Calculated properties

At the r2SCAN level, Fe$_4$Ir (I4/m) (uniaxial [110] strain of +3%, laterally clamped) shows a lowest optical phonon frequency at Γ (imaginary shown as negative) of 154.8 cm⁻¹.